Calculated properties

rev-vdW-DF2 gives the band of the rock of CH2 bonded to two C (mixed with the rock of CH2 bonded to C and N; the higher in wavenumber of 2 such; 2 modes per cell) at the reacting site after the step O-H* + SiMe3(NC4H8) → O-SiMe2(NC4H8)* + CH4 on a-SiO2 surface at a coverage of 4.1 OH/nm² (cell covering 1.5 square nanometres) (remark: such values missed their lab check in r2SCAN+rVV10; one small patch, and a learned potential made the glass; the product may have lower forms) a harmonic wavenumber (intensity-weighted mean) of 832 cm-1.